Calculated properties

Task: estimate the r2SCAN+rVV10 result for Sc4InAl2N7 (space group Cm).
Answer: calculated widest band gap in the vicinity of the Fermi level 1.320 eV and calculated energy of the lowest unoccupied state relative to the highest occupied state 1.320 eV

Task: estimate the HSE06 result for a film, in (110) orientation, of Zr₂TiCu (thickness ≈ 11 Å, Mn substituted for the outermost Cu).
Answer: calculated bandgap 0.00 eV

Task: estimate the r2SCAN result for a Ni-for-Fe substitution (Ni_Fe) in FeCoAs (space group P6̄2m, hexagonal) (1 out of 9).
Answer: electronic density of states near the Fermi level (within about 0.4 eV) 0.658 states/eV per atom, spin polarization P close to the Fermi level -33.47 %, net spin magnetisation per cell 21.4 μB and largest local spin magnetic moment μ_spin 2.854 μB

Q: What does PBEsol give for Mg₄CdHgSe₆ (space group P1, triclinic)?
A: The atomic volume is 26.9 Å³/atom.

Task: estimate the r2SCAN result for a neutral P antisite on the In site (P_In) in In₂Al₂PAs₃ (space group P4̄m2, tetragonal) (32-atom supercell).
Answer: calculated widest band gap in the vicinity of the Fermi level 0.365 eV and calculated energy of the lowest unoccupied state relative to the highest occupied state 0.223 eV

Task: estimate the PET-OMat-S (machine-learned potential) result for Sb substituting for Cr in Cr (space group Im-3m) (1 in 32).
Answer: substitution energy 1.47 eV

Task: estimate the PET-OMat-S+D3(BJ) (machine-learned potential) result for a neutral Zn vacancy (next to 3 S and 1 Te) in Zn3S2Te (space group Imm2) (30-atom cell, from the pure elements).
Answer: defect formation energy 2.66 eV

Q: What does r2SCAN+rVV10 give for Y3CoAl3Sn2 (space group P-62m)?
A: The atomic volume is 21.1 Å³/atom.

Task: estimate the HSE06 result for sinoite (disilicon dinitride oxide).
Answer: calculated bandgap 6.62 eV

Task: estimate the r2SCAN+SOC result for the TiPo (101̄0) surface (space group P6₃/mmc, hexagonal) (6.4 Å slab) (remark: doubtful: it includes the strain energy of another functional's geometry).
Answer: γ_surf -0.02 J/m²

Q: What does PBEsol give for TiRh₈ (space group I4/mmm, tetragonal)?
A: The formation energy is -0.25 eV atom⁻¹.

Q: What does r2SCAN give for Y3Ag3Al8 (space group C2/m)?
A: The electronic density of states near the Fermi level (within about 0.4 eV) is 0.329 states/eV per atom.

Task: estimate the r2SCAN result for a Zn-for-Ga substitution (Zn_Ga) in ScCu₉Ga₂ (space group C2/m, monoclinic) (1 out of 6).
Answer: cell parameter a 8.392 angstrom, unit-cell edge length b 4.850 angstrom, lattice constant c 8.320 angstrom, average nearest-neighbor distance at the 16-coordinate dopant site 2.873 angstrom and change in cell volume per atom -0.109 %

Q: What does PBEsol give for PtAsN (space group P2₁3, cubic)?
A: The calculated bandgap is 0.78 eV.

Q: What does LDA give for the (100) face of CdSe (cadmium(II) selenide) (space group Pmmn, orthorhombic) (10.8 Å slab)?
A: The E_vac − E_VBM is 5.98 eV.
Experimentally, CdSe (P63mc) has an ionisation energy of 6.65 eV.

Q: What does r2SCAN+SOC give for C14 Laves phase ScTc2 (space group P63/mmc) (remark: doubtful: it includes the strain energy of another functional's geometry)?
A: The formation energy is -0.34 eV atom⁻¹.

Q: What does HSE12 give for a P-for-Si substitution (P_Si) (site 8 of 8) in Si₄CGe₃ (space group Pmm2, orthorhombic) (with 12.5% phosphorus)?
A: The electronic density of states near the Fermi level (within about 0.4 eV) is 0.063 states/eV per atom.

Task: estimate the HSE06 result for the Nb₂CuCS₂ (112̄0) surface (space group P3m1, trigonal) (5.0 Å slab).
Answer: calculated bandgap 0.00 eV

Task: estimate the LDA result for the CsKCd₂P₂ (112̄0) surface (space group P3̄m1, trigonal) (8.8 Å slab) (remark: doubtful: it includes the strain energy of another functional's geometry).
Answer: γ_surf 0.52 J/m²

Q: What does BEEF-vdW give for a Sb-for-Te substitution (Sb_Te) (next to 3 Pb and 3 Sn) in Pb₃Sn₂HgTe₆ (space group P1̄, triclinic) (1 out of 18) (remark: doubtful: it includes the strain energy of another functional's geometry)?
A: The substitution energy is 1.09 eV.

Q: What does r2SCAN give for a neutral vacancy on the Cu sublattice (v_Cu) in V₃PdCu (space group I4mm, tetragonal) (25-atom supercell)?
A: The electronic density of states near the Fermi level (within about 0.4 eV) is 0.897 states/eV per atom.

Q: What does HSE06 give for a Hg-for-Au substitution (Hg_Au) in Au₂Ag₇Sn₃ (space group Amm2, orthorhombic) (1 out of 6) (remark: doubtful)?
A: The substitution energy is 0.13 eV.

Q: What does PBEsol give for Zn2TaN3 (space group C2/m)?
A: The atomic volume is 10.3 Å³/atom.

Task: estimate the HSEsol result for a neutral vacancy on the Hf sublattice (V_Hf) in Hf₃Zr₃IrSb₂ (space group P31m, trigonal) (27-atom supercell).
Answer: electronic density of states near the Fermi level (within about 0.4 eV) 0.558 states/eV per atom